Calculated properties

In at the Σ3 (111)[1-10] symmetric tilt grain boundary of bcc Mo, one impurity atom per 0.69 nm² by DFT (PBEsol) (remark: the same calculation in r2SCAN missed its lab check) -> segregation energy from a substitutional site in bulk Mo (negative if bound) (most stable site) -1.03 eV